Computed values

| Compound | Space group | Case | Theory | Remark | Result |
|---|---|---|---|---|---|
| V2SeS | C2/m | - | DFT-LDA | - | cell volume per atom 13.7 Å3/atom |
| trigonal Al<sub>2</sub>NP | P3m1, #156 | on the lattice of Ga2NP | PET-MAD-S 1.6 (machine-learned potential) | - | bulk modulus K 96 GPa |
| tetragonal ordered LiCuSe<sub>0.5</sub>Te<sub>0.5</sub> | P4mm, #99 | - | PET-OMAD-S (machine-learned potential) | - | bulk modulus K 45 GPa |
| orthorhombic AlB<sub>2</sub>N<sub>3</sub> | Cmc2<sub>1</sub>, #36 | +1.6% biaxial strain in the (010) plane | DFT-LDA | - | computed band gap E<sub>g</sub> 4.62 eV |
| tetragonal ordered Ge<sub>0.25</sub>Si<sub>0.75</sub> | P-4m2, #115 | - | GFN1-xTB (tight binding) | - | G<sub>VRH</sub> 42.53 GPa; Young's modulus (Voigt–Reuss–Hill average) 108.6 GPa; C11 143.8 GPa; C12 38.56 GPa; C13 60.26 GPa; C33 123.0 GPa |
| tetragonal SnSiTe | P4/nmm, #129 | +0.8% biaxial strain in the (001) plane | rev-vdW-DF2 | - | near-Fermi-level density of states (DOS, window half-width ≈ 0.2 eV) 0.452 states/eV per atom; average in-plane stress (tensile positive) 0.800 GPa |
| hexagonal VMoN<sub>2</sub> | P-6m2, #187 | - | RPBE | - | cell volume per atom 9.5 Å3/atom |
| cubic ordered Ta<sub>0.5</sub>Nb<sub>0.5</sub>Co<sub>2</sub> | F-43m, #216 | spins ferromagnetic | AM05 | doubtful | net spin moment 0.15 Bohr magnetons per atom |
| hexagonal GdHgTl | P6<sub>3</sub>/mmc, #194 | - | MACE-MPA-0 (machine-learned potential) | - | bulk modulus K 47 GPa |
| rhombohedral ordered LiCd<sub>0.5</sub>Zn<sub>0.5</sub>P | R3m, #160 | - | PET-OMat-S (machine-learned potential) | - | cell volume per atom 17.5 Å3/atom |
| CrCoSn2 | P2/m | - | MACE-MPA-0 (machine-learned potential) | - | bulk modulus K 99 GPa |
| orthorhombic WFe | Cmmm, #65 | - | WC | - | near-Fermi-level density of states (DOS, window half-width ≈ 0.4 eV) 0.831 states/eV per atom; largest atomic spin magnetic moment 1.876 Bohr magnetons |